DFT results

Crystal & Symmetry & System & Theory & Remark & Result \\
\hline
CH₂CO* dissociation to CH₂C* + O* at the (111) surface of rhodium & - & - & optB88-vdW//rev-vdW-DF2 & not checked against measurements & reaction energy at infinite separation of the adsorbed species -0.26 eV \\
diamond cubic Si & Fd-3m & B on Si's site next to interstitial Fe, charge 0, spin 3/2, about C3v symmetry, nucleus: Si with 1 B at 2.07 Å and 3 Si at 2.39 Å, 4.33 Å from the atom with the most spin & DD-PBE0 on HSE06 geometries & the isotropic part lacks core polarization & A_iso(²⁹Si) -17.0 MHz; anisotropic ²⁹Si hyperfine constant b (A∥ = a + 2b) -1.41 MHz \\
gas-phase dissociation Ti(NEtMe) → Ti + NEtMe & - & - & PBE0-D3(BJ)//ωB97X-D3(BJ) & not checked against measurements; a ground state's spin is unsure & D_0 3.08 eV \\
amorphous SiO2 with 4.1 OH per nm² & - & reaction O-H* + HfCp(NMe2)3 → O-Hf(C5H5)(NMe2)2* + HNMe2 (HfCp(NMe2)3 = (cyclopentadienyl)tris(dimethylamido)hafnium) at a full inhibitor layer of butylphosphonic acid (bound by BuPO3H2 + OH* → PC4H10O3* + H2O; 3.4 per nm²), less one molecule per cell,, 1.45 nm² cell & r2SCAN+rVV10 & a spectator ligand has slipped on or left its metal; one patch of a glass that a learned potential made; the slab has a lower form & reacting H···N separation at the transition state 1.04 Å; reacting Hf···O separation at the transition state 2.98 Å; reacting O···H separation at the transition state 1.70 Å; reacting Hf···N separation at the transition state 2.30 Å \\
interstitial H in amorphous In-Ga-O with an In/Ga atomic ratio of 1/1 & - & 180-atom sample no. 2 & DFT (r2SCAN) & a learned potential made the glass; the activation energy is too high, to judge by measurements & long-range migration enthalpy E_m from the ground-state site, q = +1 1.32 eV \\
SiO adspecies on the Si termination of Mo₅Si₃(110) & - & - & optB88-vdW//rev-vdW-DF2 & the same calculation in rev-vdW-DF2 missed its lab check & adsorption energy ΔE_ads (exothermic negative) -2.24 eV; formation energy taking H₂O(g), SiH₄(g) and H₂(g) as reference states -1.01 eV \\
the gas-phase dissociative electron attachment e⁻ + CF3CHFCF3 → CF3CHFCF2 + F⁻ & - & parent molecule: 1,1,1,2,3,3,3-heptafluoropropane & PBE0-D3(BJ)//ωB97X-D3(BJ) & not checked against measurements & thermochemical threshold E_th(0 K) 1.90 eV \\
amorphous Si3N4 with 4.3 NH2 and 4.3 NH per nm² & - & reaction N-H* + Hf(NMe2)4 → N-Hf(NMe2)3* + HNMe2 (Hf(NMe2)4 = tetrakis(dimethylamido)hafnium) at a full inhibitor layer of 1,2,4-triazole (bound by triazole + NH2* → C2H2N3* + NH3; 3.4 per nm²), 1.16 nm² cell, gas at 10 Pa & transition-state theory on rev-vdW-DF2//r2SCAN+rVV10 & not checked against measurements; its edge-sharing tetrahedra may be unusually reactive; no saddle was found; one patch of a glass that a learned potential made; the products lie above the transition state; the slab has a lower form; with estimated vibrations & log10 of the net rate per site in s⁻¹ at 150 °C, for this reaction in the absence of competing ones -13.1; log10 of the net rate per site in s⁻¹ at 250 °C, for this reaction in the absence of competing ones -11.8; log10 of the net rate per site in s⁻¹ at 350 °C, for this reaction in the absence of competing ones -10.9 \\
the reaction MoI4(g) + 4/3 BH3(g) → Mo(s) + 4/3 BI3(g) + 2 H2(g) & - & - & RPBE//rev-vdW-DF2 & this method missed its lab check, putting depositions too far uphill & reaction energy without zero-point or thermal corrections -0.82 eV; Gibbs free energy of reaction at 200 °C and 1 bar partial pressure of each gas -1.29 eV; Gibbs free energy of reaction at 300 °C and 1 bar partial pressure of each gas -1.36 eV; Gibbs free energy of reaction at 400 °C and 1 bar partial pressure of each gas -1.43 eV \\
gas-phase reaction Ir(CH₂CHCH₂)(CO)₃ + HI → IrI(CO)₃ + CH₃CHCH₂ & - & - & r2SCAN-D4//ωB97X-D3(BJ) & the same calculation in ωB97M-V missed its lab check on activation energies; part of the path wasn't followed, so the barrier may be higher & activation enthalpy ΔH‡ at 298 K for the singlet pathway from isolated reactants 6.6 kJ mol⁻¹ \\
gas-phase dissociative ionization e⁻ + ScH(OMe)2 → Sc(OMe)2⁺ + H + 2 e⁻ & - & - & ωB97M-V//ωB97X-D3(BJ) & not checked against measurements & thermochemical threshold E_th(0 K) 8.80 eV \\
gallium nitride GaN & - & B-on-N substitution (B_N), charge +4, B relaxed off the site, like an interstitial beside a vacancy, no free-carrier scattering, 1e20 defects/cm³, averaged over directions & r2SCAN + T-matrix and Boltzmann transport & this method missed its lab check on dopants that give free carriers; the defect's scattering is probably a little low; rough, as a distortion around the defect is nearly unstable & reduction in lattice thermal conductivity at 300 K 78 %; additional thermal resistivity at 300 K 15 m K/kW \\
vacant O site in low-density amorphous InGaZnO₄ (mass density 5.24 g/cm³) & - & mean over O sites bonded to 3 In & DFT (r2SCAN) & a learned potential made the glass; not checked against measurements & energy relative to the mean O site, charge state +2 -0.33 eV \\
Al(N(CH₃)₂)2Cl on Al-terminated γ-TiAl(110) & - & - & rev-vdW-DF2 & this method missed its lab check & adsorption energy ΔE_ads (exothermic negative) -2.84 eV; energy of formation from Al(s), CH₄(g), NH₃(g), HCl(g) and H₂(g) -0.66 eV \\
indium arsenide InAs & - & C-on-As substitution (C_As), charge -1, no free-carrier scattering, 1e20 defects/cm³ & r2SCAN + T-matrix and Boltzmann transport & this method missed its lab check on dopants that give free carriers; the host's gap nearly or wholly closes in this functional & lattice thermal conductivity at 300 K with defect scattering from the mass difference only 21.4 W/m-K \\
gas-phase dissociative ionization e⁻ + SiMeEt → SiMe⁺ + C2H5 + 2 e⁻ & - & - & ωB97M-V//ωB97X-D3(BJ) & not checked against measurements & thermochemical threshold E_th(0 K) 9.83 eV \\
an extra Mo atom in hydrogenated amorphous silicon nitride (SiN:H) with 20% H & - & Fermi level at mid-gap & r2SCAN+rVV10 on r2SCAN geometries & not checked against measurements; the glass is a bond-switching model; no lower charge was tried & minimum-energy charge state q 0.00 e \\
amorphous GaZnO_x (Ga/Zn = 5/1) & - & O atom (neighbours Ga at 1.84 Å (which has 5 O), Ga at 1.85 Å (3 O), Zn at 2.04 Å (5 O); 3.24 Å from the defect) at an O vacancy (charge +1; the missing O was bonded to 3 Ga; nearest metals Ga at 1.6 Å, Ga at 2.7 Å, Ga at 2.8 Å, Ga at 3.1 Å and Ga at 3.4 Å) & LAK on r2SCAN geometries & a learned potential made the glass; this form is never the stable one in HSE06 & spin-up minus spin-down s-electron count in the atomic PAW sphere 0.007 electrons; p-projected spin density integrated over the atomic PAW sphere 0.069 electrons \\
wurtzite Al0.67Sc0.33N with Y on 8.33% of the cation sites & - & stress-free, one quasi-random Al28Sc16Y4N48 cell & r2SCAN+rVV10 & - & effective CN of N 3.7; mean bond length around N 1.970 Å \\
monoclinic ZrO₂ & P2₁/c & Re-on-Zr substitution (Re_Zr), net spin 1 μB at charge -2 and 0 μB at charge -3 & HSE06 + one-dimensional multiphonon theory & one charge is never the lowest (negative U); the spin is unsure; one vibration describes it poorly; such values missed their lab check badly, and real capture can be far faster & direct multiphonon-emission cross section for conduction-band electron capture at 300 K, q = -2 2.6e-21 cm²; direct multiphonon-emission cross section for conduction-band electron capture at 450 K, q = -2 1.4e-19 cm²; direct multiphonon rate coefficient for electron capture at T = 300 K into the defect with initial charge q = -2 1.7e-14 cm³/s; activation energy of the electron capture cross-section near 300 K, charge state -2 0.29 eV \\
Cl solute atom at the [001] symmetric tilt Σ5 (210) grain boundary in face-centred cubic Ir & - & one solute atom per 0.83 nm² & RPBE & only its sign in r2SCAN was checked against measurements; the fracture surfaces are metastable & change in ideal work of separation per segregant atom, Rice-Wang thermodynamic model, segregant at its most favourable site on either fracture surface (negative if embrittling) -4.98 eV \\
short-circuited metal-ferroelectric-metal capacitor of P4mm BaTiO₃(001) with SrO-terminated SrRuO₃(001) as the metal & - & 25 cation planes thick, ending in TiO2, cubic perovskite SrRuO3 strained to fit the film, abrupt single-domain model, at the interface that the polarization points toward & r2SCAN+rVV10 & not checked against measurements & interfacial Ti–Sr contact density (Ti in the film, Sr in the electrode) 25.4 per nm²; shortest distance from a film titanium atom to an electrode strontium atom 3.40 Å; average Ti(film)–Sr(electrode) bond length 3.40 Å; interfacial Ba–Sr contact density (Ba in the film, Sr in the electrode) 6.4 per nm²; shortest distance from a film barium atom to an electrode strontium atom 3.97 Å; average Ba(film)–Sr(electrode) bond length 3.97 Å \\
C40 NbSi₂ & P6₂22 & (0001) top surface, current in that plane and perpendicular to [11-20], single crystal with fully diffuse surfaces & r2SCAN + a Boltzmann size-effect model & not checked against measurements; its bulk resistivity comes from a calculation that missed its lab check & film resistivity ρ at t = 5 nm, T = 295 K 53.8 μΩ-cm; film resistivity ρ at t = 10 nm, T = 295 K 46.9 μΩ-cm; film resistivity ρ at t = 20 nm, T = 295 K 43.3 μΩ-cm \\
orthorhombic hafnium oxide HfO₂ & Pca2₁ & O vacancy next to a Mg-on-Hf substitution (V_O–Mg_Hf), in its lowest form at each charge & DD-r2SCAN & not checked against measurements & relaxation volume ΔV_rel of the -2 charge state, Fermi energy at the valence band edge -0.7 Å3; relaxation volume for q = -2, E_F at the CBM -4.3 Å3; slope of defect formation energy vs. (001) biaxial tensile strain, charge state -2, Fermi level at VBM 9 meV/%; dE_f/dε (uniaxial stress ∥ [100], tensile ε > 0, q = -2, E_F = E_VBM) 40 meV/% \\